DFT results

[TM] tetragonal intermetallic Sc3ZrSn2 (P-4m2), neutral Sc-on-Zr antisite defect, 24-atom supercell: density of states N(E) averaged over approximately EF ± 0.4 eV = 0.846 states/eV per atom
[mTASK] Sn3Si4 (C2/m), neutral Sn interstitial, 42-atom cell (remark: doubtful: the cell, or its vacuum, may be too small for this result): density of states N(E) averaged over approximately EF ± 0.4 eV = 0.095 states/eV per atom
[DFT (PBEsol)] orthorhombic lanthanum copper oxide (La2CuO4) (Cmce), Fe atom occupying a Cu lattice site, 1 out of 4: density of states N(E) averaged over approximately EF ± 0.4 eV = 0.193 states/eV per atom, spin polarization P close to the Fermi level = -34.25 %, net μ_spin per cell = 3.805 Bohr magnetons, largest on-site spin moment = 2.947 Bohr magnetons
[DFT-LDA] La5YAs6 (C2/m): density of states N(E) averaged over approximately EF ± 0.4 eV = 0.168 states/eV per atom